First-principles data

Au3Cu (space group I4/mmm)
functional: rMS-RPBEl
ΔE_f: -0.04 eV atom⁻¹
experimental value: Au3Cu (phase not stated): formation enthalpy = -16.1 kJ/mol (298 K)

GaAlN2 (space group P3m1), P3m1 order with 12% unlike pairs
functional: DFT (PBEsol)
ΔE_f: -1.07 eV atom⁻¹

HfZr5C6 (space group P6/mmm)
functional: r²SCAN+D3(BJ)
ΔE_f: -0.24 eV atom⁻¹

Mg4HgS4Te (space group Cm)
functional: DFT (PBEsol)
ΔE_f: -1.08 eV atom⁻¹

Sc6Ru3Pt2 (space group Immm)
functional: DFT (r2SCAN)
ΔE_f: -0.84 eV atom⁻¹

ordered Ga0.2Al0.8As (space group I-4m2)
functional: hybrid DFT (HSE06)
ΔE_f: -0.61 eV atom⁻¹

SrAg2S2 (space group P-3m1)
functional: DFT (r2SCAN)
ΔE_f: -1.06 eV atom⁻¹

Hf5Mn3 (space group P4/mmm)
functional: DFT (r2SCAN)
remark: doubtful: a missing or small moment may come from starting with too little spin, or none
ΔE_f: 0.04 eV atom⁻¹

B4N3As (space group Amm2)
functional: SCAN
remark: doubtful: it includes the strain energy of another functional's geometry
ΔE_f: -0.33 eV atom⁻¹

Sn2C7Si (space group Cm)
functional: DFT (r2SCAN)
ΔE_f: 0.90 eV atom⁻¹

Lu2Ni2O7 (space group Fd-3m)
functional: BEEF-vdW
ΔE_f: -2.04 eV atom⁻¹

AlCu11 (space group C2/m)
functional: DFT (PBEsol)
ΔE_f: -0.07 eV atom⁻¹

GdCu2O4 (space group I41/a)
functional: DFT (r2SCAN)
remark: doubtful: the cell's symmetry or starting geometry may have kept it from a lower structure
ΔE_f: -1.86 eV atom⁻¹

RuAl2 (space group Fm-3m)
functional: MACE-MPA-0 (machine-learned potential)
ΔE_f: -0.35 eV atom⁻¹

In2AlS4 (space group I-4)
functional: r²SCAN+D3(BJ)
remark: doubtful: it includes the strain energy of another functional's geometry
ΔE_f: -0.84 eV atom⁻¹

Sr2LaWO6 (space group C2/m)
functional: DFT (PBEsol)
ΔE_f: -2.85 eV atom⁻¹